Within LAK + Landauer transport, interstitial-C-containing asymmetric Σ27 GB in bcc Mo, planes (1 $\bar{4}$ 1)/($\bar{1}$1 $\bar{4}$ 5), misorientation angle 35.4° (site 21 of 67, sorted from most to least stable with an ML potential, 0.79 solute atoms nm⁻²) (remark: the same calculation in r2SCAN missed its lab check on pure metals' clean boundaries) is found to have a specific resistance added to the clean boundary's of 0.021 fΩ m², a specific resistance of 1.02 fΩ m², a mean electron reflection probability (incident from the (1 -4 1) grain) of 54.9 %, a mean electron reflection probability (incident from the (-11 -4 5) grain) of 54.0 % and a Landauer conductance per area of 0.5353 ×10¹⁵ S/m². Co at the [1$\bar{1}$0]-tilt Σ11 (332) symmetric grain boundary in fcc Cu (substitutional solute on the Cu site, 3.34 atoms nm⁻²) was studied in r²SCAN + Landauer transport (remark: this method missed its lab check on pure metals' clean boundaries; the solute hardly binds there; the solute's site lies off the boundary plane; what a magnetic solute adds depends strongly on the functional; may not be converged), where its specific resistance added to the clean boundary's equals 0.098 fΩ m², its specific resistance equals 0.280 fΩ m², its mean electron reflection probability equals 23.9 % and its Landauer conductance per area equals 0.8537 ×10¹⁵ S/m². Within LAK + Landauer transport, O_i at the asymmetric 70° GB (10 $\bar{6}$ $\bar{4}$ 1)/(8 $\bar{6}$ $\bar{2}$ $\bar{9}$), hcp Ru (site 130 of 137, sorted from most to least stable with an ML potential, 0.99 solute atoms nm⁻²) (remark: the same calculation in r2SCAN missed its lab check on pure metals' clean boundaries) is found to have a specific resistance added to the clean boundary's of 0.020 fΩ m², a specific resistance of 0.785 fΩ m², a mean electron reflection probability (incident from the (10 -6 -4 1) grain) of 52.5 %, a mean electron reflection probability (incident from the (8 -6 -2 -9) grain) of 58.2 % and a Landauer conductance per area of 0.7051 ×10¹⁵ S/m².